Computed values

When Zn2PtO4 [P4_322] (300 K) is calculated with r²SCAN, the lattice thermal conductivity along the a axis is 19 W m-1 K-1, the lattice thermal conductivity along the b axis is 19 W m-1 K-1 and the κ_lat (c axis) is 22 W m-1 K-1.
We ran r2SCAN+rVV10 and r2SCAN on HgBeTe2 [I-42d] (remark: signs depend on the cell's orientation) and found that its piezoelectric charge constant (d14) is 4.5 pC/N and its piezoelectric charge constant (d36) is -2.7 pC/N.